Simulation summary

crystal & symmetry & case & functional & remark & work function [eV] \\
\hline
Bi$_3$La(100) surface & I4/mmm, No. 139 & thickness t = 7.1 Å & r²SCAN+SOC & - & 3.7 \\
SrRu2Ge2 & Fddd & (001) surface, 9.7 Å film & r²SCAN+SOC & - & 3.3 \\
Au5CuBi4 & I4 & (110) surface, 18.2 Å film & DFT-r2SCAN & - & 4.3 \\
Ag$_3$Au$_4$Sn$_2$(110) surface & C2/m, No. 12 & thickness t = 7.7 Å & DFT-r2SCAN & - & 4.5 \\
VSn2 & I4/mcm & (100) surface, 10.0 Å film & DFT-HSE06 & - & 4.6 \\
AlB$_2$(11-20) surface & P6/mmm, No. 191 & thickness t = 7.5 Å & WC & - & 4.9 \\
Al$_8$W$_3$ & - & (100)-oriented film, thickness ≈ 13 Å, indexed as {320} in the underlying tetragonal cell, Co substituted for the outermost Al & DFT-PBEsol & - & 4.5 \\
PdSc(001) surface & Cmcm, No. 63 & thickness t = 8.9 Å & MS-PBEl & - & 3.7 \\
Fe$_3$MnNi$_3$Pt(100) surface & Imm2, No. 44 & thickness t = 8.9 Å & DFT-HSE06 & - & 4.3 \\
In$_4$Ti$_5$(110) surface & I4/mmm, No. 139 & thickness t = 7.1 Å & DFT-r2SCAN & - & 4.4 \\
CoIr$_2$Ru & - & (100)-oriented film, t$_{film}$ ≈ 8 Å, surface ∥ parent {110}_tet & DFT-PBEsol & doubtful & 5.3 \\
BaGe$_2$Sn$_2$(100) surface & I4/mmm, No. 139 & thickness t = 9.8 Å & DFT-PBEsol & - & 3.5 \\